Calculated properties

Within PBE0-D3(BJ), gaseous TeH(iBu) is found to have a dipole moment μ of 1.53 D, an E(HOMO) of -6.05 eV, a calculated HOMO–LUMO gap of 5.43 eV, a ZPE of 337.5 kJ/mol, an absolute entropy at 298 K (standard state) of 368 J/(mol K) and a harmonic frequency of the mode with the highest IR intensity of 3122 cm-1.
Within PBE0-D3(BJ), gaseous GeMe3(nBu) is found to have a dipole moment μ of 0.11 D, an E(HOMO) of -7.52 eV, a calculated HOMO–LUMO gap of 7.26 eV, a ZPE of 609.0 kJ/mol, an absolute entropy at 298 K (standard state) of 479 J/(mol K) and a harmonic frequency of the mode with the highest IR intensity of 837 cm-1.
gaseous MoO(OSi(NH2)3)F3 was studied in ωB97X-V, where its molecular dipole moment equals 6.00 D.
gaseous TeMe2 was studied in PBE0-D3(BJ), where its dipole moment μ equals 1.35 D, its E(HOMO) equals -5.67 eV, its calculated HOMO–LUMO gap equals 5.10 eV, its ZPE equals 191.9 kJ/mol, its absolute entropy at 298 K (standard state) equals 313 J/(mol K) and its harmonic frequency of the mode with the highest IR intensity equals 1459 cm-1.
Within ωB97M-V without VV10//ωB97X-D3(BJ), gaseous Si(nBu)F2 (name: butyldifluorosilicon) is found to have a molecular dipole moment of 2.56 D.
gaseous [Ag(NEtMe)]2 was studied in PBE0-D3(BJ), where its dipole moment μ equals 0.00 D, its E(HOMO) equals -5.35 eV, its calculated HOMO–LUMO gap equals 3.74 eV, its ZPE equals 574.5 kJ/mol, its absolute entropy at 298 K (standard state) equals 513 J/(mol K) and its harmonic frequency of the mode with the highest IR intensity equals 2944 cm-1.
gaseous EtCOMe (name: 2-butanone) was studied in ωB97M-V without VV10//ωB97X-D3(BJ), where its molecular dipole moment equals 2.92 D and its static isotropic electronic polarizability α_iso equals 8.09 Å^3.
gaseous BeBr2 was studied in PBE0-D3(BJ), where its dipole moment μ equals 0.00 D, its E(HOMO) equals -8.83 eV, its calculated HOMO–LUMO gap equals 8.04 eV, its ZPE equals 9.9 kJ/mol, its absolute entropy at 298 K (standard state) equals 275 J/(mol K) and its harmonic frequency of the mode with the highest IR intensity equals 1006 cm-1.
Within ωB97X-D3(BJ), gaseous MoO(SiCl3)Cl2 is found to have a molecular dipole moment of 1.23 D.
Within scalar-relativistic r²SCAN, an isolated pair of neutral Hf and Os atoms (lowest electronic state found, positive if the Os end is positive) is found to have a dipole moment with the atoms 0.45 Å apart of 0.27 D, a dipole moment with the atoms 0.5 Å apart of -1.08 D, a dipole moment with the atoms 0.6 Å apart of -0.53 D, a dipole moment with the atoms 0.7 Å apart of -4.99 D, a dipole moment with the atoms 0.8 Å apart of -3.75 D and a dipole moment with the atoms 0.9 Å apart of -0.95 D.
Within rev-vdW-DF2, gaseous Sn(C6H11S)4 (C6H11S has SMILES [S-]C1CCCCC1) (from the crystal with space group P42/n, 2 formula units per primitive cell) is found to have a molecular dipole moment of 0.01 D, a lowest harmonic vibrational frequency of 5 cm-1 and an average Sn–S bond length of 2.426 Å.
Within scalar-relativistic r²SCAN, an isolated pair of neutral Y and Pd atoms (lowest electronic state found, positive if the Pd end is positive) is found to have a dipole moment with the atoms 0.3 Å apart of 0.85 D, a dipole moment with the atoms 0.35 Å apart of 0.34 D, a dipole moment with the atoms 0.4 Å apart of 1.03 D, a dipole moment with the atoms 0.45 Å apart of 2.03 D, a dipole moment with the atoms 0.5 Å apart of -2.30 D and a dipole moment with the atoms 0.6 Å apart of -4.48 D.
Within ωB97M-V without VV10//ωB97X-D3(BJ), gaseous GeH3(NMe2) (name: (dimethylamino)germane) is found to have a molecular dipole moment of 0.49 D.
Within PBE0-D3(BJ), gaseous AsH2(SMe) is found to have a dipole moment μ of 1.69 D, an E(HOMO) of -6.82 eV, a calculated HOMO–LUMO gap of 6.13 eV, a ZPE of 143.7 kJ/mol, an absolute entropy at 298 K (standard state) of 313 J/(mol K) and a harmonic frequency of the mode with the highest IR intensity of 2159 cm-1.
gaseous GaH2(NiPr2) was studied in PBE0-D3(BJ), where its dipole moment μ equals 1.02 D, its E(HOMO) equals -6.24 eV, its calculated HOMO–LUMO gap equals 5.40 eV, its ZPE equals 548.0 kJ/mol, its absolute entropy at 298 K (standard state) equals 432 J/(mol K) and its harmonic frequency of the mode with the highest IR intensity equals 2002 cm-1.
Within PBE0-D3(BJ), gaseous Hf(MeCp)(OtBu)3 is found to have a dipole moment μ of 0.48 D, an E(HOMO) of -6.48 eV, a calculated HOMO–LUMO gap of 6.20 eV, a ZPE of 1280.2 kJ/mol, an absolute entropy at 298 K (standard state) of 784 J/(mol K) and a harmonic frequency of the mode with the highest IR intensity of 1230 cm-1.
gaseous GaCl2(SMe) (name: dichloro(methanethiolato)gallium) was studied in ωB97M-V without VV10//ωB97X-D3(BJ), where its molecular dipole moment equals 2.40 D.
Within ωB97M-V without VV10//ωB97X-D3(BJ), gaseous SiH3Me (name: methylsilane) is found to have a molecular dipole moment of 0.79 D.
Within PBE0-D3(BJ), gaseous Si(OMe)3(Me-amd) (Me-amd: N,N'-dimethylacetamidinato) is found to have a dipole moment μ of 2.62 D, an E(HOMO) of -6.26 eV, a calculated HOMO–LUMO gap of 5.95 eV, a ZPE of 687.1 kJ/mol, an absolute entropy at 298 K (standard state) of 579 J/(mol K) and a harmonic frequency of the mode with the highest IR intensity of 1732 cm-1.
an isolated neutral W–Os atom pair (lowest electronic state found, positive if the Os end is positive) was studied in scalar-relativistic r²SCAN, where its dipole moment with the atoms 1.6 Å apart equals -0.72 D, its dipole moment with the atoms 1.8 Å apart equals -1.04 D and its dipole moment with the atoms 2 Å apart equals -1.74 D.
Within scalar-relativistic r²SCAN, an isolated neutral Zn–Sn atom pair (lowest electronic state found, positive if the Sn end is positive) is found to have a dipole moment with the atoms 2.2 Å apart of -1.35 D and a dipole moment with the atoms 2.4 Å apart of -1.48 D.
Within ωB97M-V without VV10//ωB97X-D3(BJ), gaseous GaMe(nPr) (name: methyl(propyl)gallium) is found to have a molecular dipole moment of 0.70 D.
Within ωB97M-V without VV10//ωB97X-D3(BJ), gaseous InCl3(PH3) (name: trichloro(phosphine)indium) is found to have a molecular dipole moment of 5.90 D.
Within ωB97X-D3(BJ), gaseous PtH(CH3)Cl2(CO) (remark: a species has a lower, rearranged form) is found to have a molecular dipole moment of 1.20 D.
gaseous GeF4(thf) (name: tetrafluoro(tetrahydrofuran)germanium) was studied in ωB97M-V without VV10//ωB97X-D3(BJ), where its molecular dipole moment equals 6.90 D.
Within ωB97M-V without VV10//ωB97X-D3(BJ), gaseous Sn(OH) (name: hydroxotin) is found to have a molecular dipole moment of 1.61 D.
gaseous Fe(dmap)3 (dmap: 1-dimethylamino-2-propoxo) was studied in PBE0-D3(BJ), where its dipole moment μ equals 0.91 D, its E(HOMO) equals -6.07 eV, its calculated HOMO–LUMO gap equals 4.74 eV, its ZPE equals 1359.7 kJ/mol, its absolute entropy at 298 K (standard state) equals 752 J/(mol K) and its harmonic frequency of the mode with the highest IR intensity equals 3002 cm-1.
Within PBE0-D3(BJ), gaseous [ZnMe(OiPr)]2 is found to have a dipole moment μ of 0.22 D, an E(HOMO) of -7.06 eV, a calculated HOMO–LUMO gap of 6.65 eV, a ZPE of 703.1 kJ/mol, an absolute entropy at 298 K (standard state) of 608 J/(mol K) and a harmonic frequency of the mode with the highest IR intensity of 1170 cm-1.
gaseous YCp3(NH2Me) was studied in PBE0-D3(BJ), where its dipole moment μ equals 3.97 D, its E(HOMO) equals -5.34 eV, its calculated HOMO–LUMO gap equals 4.75 eV, its ZPE equals 838.0 kJ/mol, its absolute entropy at 298 K (standard state) equals 572 J/(mol K) and its harmonic frequency of the mode with the highest IR intensity equals 790 cm-1.
Within ωB97M-V without VV10//ωB97X-D3(BJ), gaseous Ni(CO)(N2) (name: carbonyl(dinitrogen)nickel) is found to have a molecular dipole moment of 1.68 D.
an isolated neutral Ru–Cs atom pair (lowest electronic state found, positive if the Cs end is positive) was studied in scalar-relativistic r²SCAN, where its dipole moment with the atoms 2.4 Å apart equals 6.23 D.
Within ωB97M-V without VV10//ωB97X-D3(BJ), gaseous MgCl(OiPr) (name: chloro(isopropoxo)magnesium) is found to have a molecular dipole moment of 1.80 D.